Q: What does HISS give for a Si dangling bond (backed by two Si and one Ge, a model of the Pb1 centre) near the interface of SiO2 on biaxially strained Si0.5Ge0.5(001) (in-plane lattice constant of Si) (1.0 Å into the Si0.5Ge0.5 from interface 1, total charge 0, reaction: Si• + HCl → Si-Cl + H) (remark: one path at one site in one model; not checked against measurements)?
A: The relative energy of the initial state (zero: separated neutral dangling bond and HCl gas molecule) is 0.17 eV, the final-state energy on the reaction path, measured from the unreacted neutral dangling bond and isolated HCl is 1.41 eV and the total-energy change from separated reactants to separated products is 1.39 eV.

Q: What does HSE06 hybrid DFT give for a Ge dangling bond (backed by two Ge and one O) near the interface of Al2O3 on Ge(001) (0.9 Å into the Ge from interface 1, the upper (001) face of Ge against Al2O3, total charge 0, reaction: Ge• + HCl → Ge-Cl + H) (remark: one path at one site in one model; the released atom ends up bonded, not free; not checked against measurements)?
A: The relative energy of the initial state (zero: separated neutral dangling bond and HCl gas molecule) is 0.72 eV, the transition-state energy relative to the isolated neutral dangling bond and gas-phase HCl is 0.95 eV and the final-state energy on the reaction path, measured from the unreacted neutral dangling bond and isolated HCl is -0.24 eV.